Computed values

| Crystal | Symmetry | Case | Method | Remark | Result |
|---|---|---|---|---|---|
| Al₄GaAs₅ | I4̄ | - | revTPSS | doubtful | electron band mass 0.31 m_e |
| KLiSe | Pnma | - | WC | - | direction-averaged hole mass mh (harmonic mean) 0.733 m_e |
| SnPtSc | P6₃mc | - | PET-MAD-S 1.6 (machine-learned potential) | - | polycrystalline shear modulus in the Voigt-Reuss-Hill approximation 36.96 GPa; Hill-averaged Young's modulus 98.39 GPa; second-order elastic constant C11 187.8 GPa; second-order elastic constant C12 119.5 GPa; second-order elastic constant C13 69.03 GPa; second-order elastic constant C33 88.88 GPa |
| Al3PAsSb | Cm | - | hybrid DFT (HSE06) | - | electron band mass 0.32 m_e |
| ZnMg₃RbPAs₂ | Pmm2 | - | PET-OMat-S+D3(BJ) (machine-learned potential) | - | formation energy per atom -0.56 eV atom⁻¹ |
| Ba2Zn2AsSbF2 | P4mm | -1.5% uniaxial strain along [100], other dimensions held | DFT (r2SCAN) | doubtful: differences from other cells or methods may come from unequal k-meshes, smearings or other settings | min. optical phonon freq. at Γ (imag. as negative) 41.45 cm^-1 |
| MoZrN₂ | P6̄ | - | hybrid DFT (HSE06) | - | computed energy gap 0.00 eV |
| Mg₂SeTe | R3m | - | LAK | - | formation energy per atom -1.16 eV atom⁻¹ |